* amorphous SiO2 with 1.4 × 10¹⁴ free OH groups/cm², etch step (*O)3Si(OH) + HCl(g) → (*O)3SiCl + H2O(g) (HCl replacing OH), at the Si that starts bonded to O at 1.62, O at 1.63, O at 1.65 and O at 1.66 Å, whose 1.62 Å bond breaks, 1.45 nm² cell: HSE06-D3(BJ)//r²SCAN+rVV10 with a ωB97M-V cluster correction (remark: r2SCAN+rVV10 missed its lab check on barriers; one patch of a glass that a learned potential made; one site of one small amorphous model; the surface is metastable, as it has a lower form) activation energy E_a with respect to the adsorbed reactant state 1.15 eV, energy of the transition state with respect to the infinitely separated reactants 0.79 eV, E(TS) − E(adsorbed products) 0.73 eV
* Si(100)-(2×1), with one H on each dimer atom, etch step (*Si)2(*SiH)SiH + MeOH(g) → (*Si)2(*SiH)Si(OCH3) + H2(g) (MeOH replacing H), 1.18 nm² cell: ωB97M-V//r²SCAN+rVV10 (remark: r2SCAN+rVV10 missed its lab check on barriers) energy barrier from the adsorbed state 1.65 eV, E_TS − E_separated reactants 1.32 eV, reverse reaction barrier with the products still adsorbed 2.12 eV, overall barrier height with desorption, max(E_j − E_i) for state j after state i 1.65 eV